formula  case  theory  remark  result
Sr-Zr co-doped wurtzite GaN with 25% Sr and 25% Zr on the cation sites  zero pressure, single Ga24Sr12Zr12N48 SQS realization, lowest switching path found with all atoms free to move independently, 48 f.u.  HSE06 on r²SCAN+rVV10 geometries  -  calculated band gap (at the transition state) 2.22 eV
rock-salt-structured MgO with Mg-site Zn substitution (4 in 16 f.u.)  one quasi-random cell, stress-free, space group Fmm2  DD-PBE0 on r²SCAN+rVV10 geometries  not checked against measurements  calculated band gap 6.10 eV
bilayer of GaSe-type Ga2SeTe (Se-Ga-Ga-Te from the bottom) on ZrSe2 in AbC AccA stacking  stacking written from the bottom layer up, anion sites capitalized, lattice mismatch fully accommodated by strain  HSE06 on r²SCAN+rVV10 geometries  not checked against measurements  calculated band gap 0.71 eV
tetragonal (P42/nmc) Hf0.5Zr0.5O2 doped with Si on 6.25% of the cation sites, plus uncompensated vacancies on 1.56% of the O sites  relaxed lattice parameters and positions (zero stress), one Hf15Zr15Si2O63 SQS, no configurational averaging  HSE06 on r²SCAN+rVV10 geometries  not checked against measurements; the tetragonal cell is distorted, and is tetragonal only on average  calculated band gap (counting any defect levels) 2.14 eV